Calculated properties

Calculations on La2NiSiO6 (P4/mmm) with PBEsol (remark: not the ground state) yield a DOS near E$_F$ (about ±0.2 eV) of 0.163 states/eV per atom, a spin polarisation near the Fermi level of -59.76 % and a max. atomic spin moment m$_s$ of 0.375 μ_B.
With PBEsol, we obtain for TaHfC2 (P-6m2) a DOS near E$_F$ (about ±0.4 eV) of 0.353 states/eV per atom.